Computed values

At the HISS+SOC level, PtRhNiAl3 [#99] (uniaxial strain ∥ [110]: +2.4%) shows an average DOS within approximately ±0.2 eV of the Fermi level of 0.237 states/eV per atom, an elastic strain energy of 5.612 meV atom⁻¹ and a longitudinal stress in uniaxial tension (+) or compression (−) of 5.513 GPa.
According to PET-OMat-S (machine-learned potential), Pd2Ge2TeSe [P21] has a GH of 29.80 GPa, a VRH Young's modulus of 80.61 GPa, a Poisson's ratio (Hill) of 0.352, a longitudinal sound speed in the polycrystalline material of 4.137 km/s, a polycrystalline transverse sound velocity of 1.974 km/s and a Debye temperature (elastic) of 241.8 K.
According to SevenNet-0 (machine-learned potential), NaSc2SbO6 [#146] (at the lattice parameters of NaSc2BiO6) has an elastic modulus C44 of 42.40 GPa, a Poisson's ratio (Hill) of 0.276, a longitudinal sound speed in the polycrystalline material of 6.254 km/s, a polycrystalline transverse sound velocity of 3.477 km/s and a Debye temperature (elastic) of 488.3 K.
At the DFT-LDA level, MgZn5S3Te3 [#156] (uniaxial strain ∥ [11-20]: -0.75%) (remark: doubtful: the gap is so narrow that the bands may be inverted) shows a hole effective mass mh* harmonically averaged over directions of 0.225 mₑ.